{"formula": "orthorhombic Hf1 O16 Ti6 Zr1", "sg": "Pmmm", "xc": "LDA+U", "remark": "doubtful: the cell and its end members may not have kept one structure", "energy of mixing from HfTi3O8 and ZrTi3O8 in the Immm structure [meV/atom]": 0.068}